DFT results

* Li1 Mn3 P2 (#115): r2SCAN meta-GGA (remark: the magnetic order is undecided) largest atomic magnetic moment 3.81 μB, magnetic polarization J 0.00 T, magnitude of the spin polarisation P at the Fermi energy 0.0 %, energy by which FM order is favored over the best competing order -289 meV per magnetic atom
* Ca3 Cr2 La4 N8 (#12): r2SCAN meta-GGA largest atomic magnetic moment 0.67 μB, magnetic polarization J 0.00 T, magnitude of the spin polarisation P at the Fermi energy 0.0 %, energy by which FM order is favored over the best competing order -4.6 meV per magnetic atom
* Na2 O6 Tc1 W1 (#2): r2SCAN+U largest atomic magnetic moment 1.24 μB, magnetic polarization J 0.00 T, energy by which FM order is favored over the best competing order -168 meV per magnetic atom
* RbGd2AuO5 (P4/mbm): DFT (PBE) largest atomic magnetic moment 6.78 μB, magnetic polarization J 0.00 T, energy by which FM order is favored over the best competing order -4 meV per magnetic atom
* Eu1 In4 Y3 (#139): r2SCAN meta-GGA largest atomic magnetic moment 6.93 μB, magnetic polarization J 0.00 T, magnitude of the spin polarisation P at the Fermi energy 0.0 %, energy by which FM order is favored over the best competing order -21 meV per magnetic atom
* Mn1 Ni1 O5 P1 (#15): r2SCAN+U (remark: the magnetic order is undecided) largest atomic magnetic moment 3.41 μB, magnetic polarization J 0.27 T, energy by which FM order is favored over the best competing order -7 meV per magnetic atom
* Br5 Fe3 O2 (#44): PBE+U largest atomic magnetic moment 3.40 μB, magnetic polarization J 0.00 T, energy by which FM order is favored over the best competing order -295 meV per magnetic atom
* K1 Mn1 O4 P1 (#148): r2SCAN+U largest atomic magnetic moment 4.23 μB, magnetic polarization J 0.00 T, energy by which FM order is favored over the best competing order -77 meV per magnetic atom
* O3-NaTiO2: HSE06 hybrid DFT largest atomic magnetic moment 0.67 μB, magnetic polarization J 0.00 T, energy by which FM order is favored over the best competing order -26 meV per magnetic atom
* Mn1 Nb1 O6 Ra2 (#139): r2SCAN+U+rVV10 largest atomic magnetic moment 3.35 μB, magnetic polarization J 0.00 T, energy by which FM order is favored over the best competing order -8 meV per magnetic atom
* SrMn2UO6 (Fm-3m): r2SCAN+U largest atomic magnetic moment 4.85 μB, magnetic polarization J 0.00 T, energy by which FM order is favored over the best competing order -2 meV per magnetic atom
* NiFe(CN)4 (Cmmm): r2SCAN meta-GGA (remark: the magnetic order is undecided) largest atomic magnetic moment 1.67 μB, magnetic polarization J 0.14 T, energy by which FM order is favored over the best competing order 0.0 meV per magnetic atom